Calculated properties

Crystal	Case	Theory	Remark	Stable charge state across the 4H-SiC band gap [e]
O vacancy with added NH near the interface of SiO2 on the polar faces of 4H-SiC (model 3)	0.8 Å deep in amorphous SiO2 measured from interface 1, SiO2 on the (0001) Si face of 4H-SiC	HISS	one site in one model; shallow levels aren't counted	0.00